Simulation summary

## Sc$_{3}$Ag$_{8}$ (C2/m, monoclinic)
r²SCAN results
average QTAIM atomic volume of Sc: 11.4 Å3
average QTAIM atomic volume of Ag: 20.7 Å3

## AgSe2 (Pnnm)
r²SCAN results
average QTAIM atomic volume of Ag: 18.6 Å3
average QTAIM atomic volume of Se: 26.0 Å3